Simulation summary

With DFT-HSE06, we obtain for F substituting for O in CsZn2BO3Cl2 [R32] (1 in 12) a calculated widest gap near the Fermi level of 5.279 eV and a calculated gap between filled and empty levels of 0.000 eV.
Calculations on Al substituting for Fe in FeAuZn [P4/nmm] (1 in 8) with DFT-PBEsol yield a density of states within about 0.4 eV of the Fermi level of 0.513 states/eV per atom, a spin polarisation near the Fermi level of -22.92 %, a net spin moment of the cell of 15.17 μB and a largest spin moment on one atom of 2.330 μB.